We ran GAM on the (010) surface of V3W3Cr2 in Immm (8.5 Å film) (remark: doubtful: it includes the strain energy of another functional's geometry) and found that its specific surface energy is 3.64 J/m². When a nanosheet of InSbSe3 in #36 (1-layer-thick film) is calculated with rVV10, the electron band mass is 0.27 m0. When Pb substituting for Au (site 2 of 2) in TlAu3O6 in C2/m (1 in 9) is calculated with BLYP (remark: doubtful), the calculated largest Eg near the Fermi energy is 0.285 eV. We ran MACE-MPA-0 (machine-learned potential) on YSO in Cmce and found that its formation energy is -2.71 eV per atom. In the lab, AgCl (Fm-3m) shows an electron affinity of 3 eV. When the (110) surface of AgCl in P42/mnm (7.5 Å film) is calculated with hybrid DFT (HSE06) (remark: doubtful: the cells may differ in a second way, such as a distortion that only some of them made, so their differences needn't come from the stated change), the EA is 3.89 eV. When the (001) surface of CaNi4Ge6 in I-42m (13.1 Å film) is calculated with r²SCAN+rVV10, the specific surface energy is 0.91 J/m². We ran SG4 on PtW4Ta5(110) in #123 (film thickness 9.1 Å) and found that its E_vac − EF is 4.69 eV. When TiSe3 in #11 is calculated with HSE06+D3, the average distance between each Se atom and its closest neighbour is 2.395 Å.